Crystal  Space group  Functional  Remark  Average volume per atom [A^3/atom]
Co<sub>8</sub>P<sub>8</sub>Te<sub>5</sub>Se<sub>3</sub>  P1  SOGGA  -  15
Ti3Fe3As2P  P-6  PBEsol  -  13
WMo<sub>2</sub>Co<sub>2</sub>  I4mm  EAM (force field)  -  14
Ba<sub>5</sub>Se<sub>3</sub>STe  Imm2  PBEsol  -  36
Mg<sub>2</sub>CdHgTe<sub>4</sub>  I-4  PBEsol  -  34
Mg<sub>2</sub>Cu<sub>4</sub>SiGeS<sub>6</sub>Se<sub>2</sub>  Cm  r²SCAN  -  20
Sr6RhSb2  P-62m  PET-OMAD-S (machine-learned potential)  -  33
Cd<sub>2</sub>Hg<sub>2</sub>SeTe<sub>2</sub>S  Cm  SevenNet-0+D3(BJ) (machine-learned potential)  -  31
NdOI  P4/nmm  rev-vdW-DF2  -  25
Sc<sub>2</sub>RhGeSi  C2/m  r²SCAN  -  17
WCo<sub>5</sub>  P-62m  r²SCAN  doubtful  11
Fr<sub>2</sub>MgS<sub>2</sub>  Ibam  PET-MAD-S 1.6 (machine-learned potential)  -  35
Nb<sub>2</sub>Pt<sub>3</sub>S<sub>2</sub>Se<sub>8</sub>  C2/m  rev-vdW-DF2  -  21
K5Li3O4  P-43m  PBEsol  -  17
Mg<sub>8</sub>Pt<sub>2</sub>Bi<sub>3</sub>  Cmmm  PBEsol  -  23
Mg2Zn3Ga4  Fmmm  PBEsol  -  17
Cu3S2Cl2  I213  MACE-MPA-0 (machine-learned potential)  -  21
tetragonal Ni₂FeMgC  No. 123  r²SCAN  doubtful  11
CdHg<sub>3</sub>STe<sub>3</sub>  Amm2  Stillinger-Weber (force field)  -  31
Ir<sub>8</sub>Rh  I4/mmm  SevenNet-0 (machine-learned potential)  -  15
V6Mo5In  Immm  r²SCAN  -  15
Ta2Pt4Ni3  C2/m  PBEsol  -  14
Zr<sub>2</sub>Ni<sub>2</sub>In  Cmmm  PBEsol  -  17
CoCuAl3  R3m  r²SCAN  doubtful  14
RhNbO<sub>4</sub>  I4<sub>1</sub>md  PET-MAD-S 1.6 (machine-learned potential)  -  11
SrCaPt<sub>2</sub>Al<sub>6</sub>  Amm2  BLYP  -  22
CsNa2I3  C2/m  MACE-MPA-0 (machine-learned potential)  -  42
Sc<sub>2</sub>HfB<sub>6</sub>  P6/mmm  MACE-MPA-0 (machine-learned potential)  -  10
La<sub>2</sub>Cu<sub>2</sub>Al<sub>5</sub>Ga  Amm2  r²SCAN+D3(BJ)-ATM+SOC  -  19
Pt2SnBi  Pmmn  r²SCAN  -  22
Li<sub>2</sub>CaGe  Fm-3m  r²SCAN+D3(BJ)-ATM  -  17
Cd<sub>3</sub>Zn<sub>3</sub>S<sub>2</sub>Se<sub>4</sub>  Pm  r²SCAN  -  25